Computed values

Task: estimate the vdW-DF-cx result for Ni<sub>3</sub>InSn<sub>2</sub> [P6/mmm, #191] (-3% biaxial strain in the (0001) plane).
Answer: average DOS within approximately ±0.2 eV of the Fermi level 0.413 states/eV per atom, energy relative to the unstrained structure 25.19 meV atom⁻¹ and mean in-plane normal stress in the tension-positive convention -8.484 GPa

Task: estimate the vdW-DF3-opt1 result for ordered Sn<sub>0.2</sub>Ge<sub>0.4</sub>Si<sub>0.4</sub> [R3m, #160].
Answer: average DOS within approximately ±0.2 eV of the Fermi level 0.030 states/eV per atom

Task: estimate the HSE06 hybrid DFT result for MgRh<sub>3</sub>In<sub>2</sub> [P-3m1, #164].
Answer: average DOS within approximately ±0.2 eV of the Fermi level 0.206 states/eV per atom

Task: estimate the WC+SOC result for VNi [P4/mmm].
Answer: average DOS within approximately ±0.2 eV of the Fermi level 0.926 states/eV per atom and mean Fermi speed 3.656 10⁵ m/s

Task: estimate the DFT-LDA result for YCo3B2 [P6/mmm] (at 20 GPa).
Answer: average DOS within approximately ±0.2 eV of the Fermi level 0.472 states/eV per atom

Q: What does HISS give for Zr<sub>2</sub>Co<sub>2</sub>NiIr [C2/m, #12]?
A: The average DOS within approximately ±0.2 eV of the Fermi level is 0.698 states/eV per atom.

Q: What does optPBE-vdW give for Rb<sub>2</sub>NaHgF<sub>6</sub> [Fm-3m, #225] (on the lattice of Rb2NaZnF6) (remark: doubtful: the average over energy may be far from the value at the Fermi level itself, and can even change the other way)?
A: The average DOS within approximately ±0.2 eV of the Fermi level is 0.821 states/eV per atom.

Q: What does GGA-PBEsol give for Na<sub>2</sub>Rh [Fm-3m, #225] (at 4 GPa)?
A: The average DOS within approximately ±0.2 eV of the Fermi level is 1.459 states/eV per atom, the mean Fermi speed is 1.623 10⁵ m/s and the highest spin moment of any atom is 0.000 μB.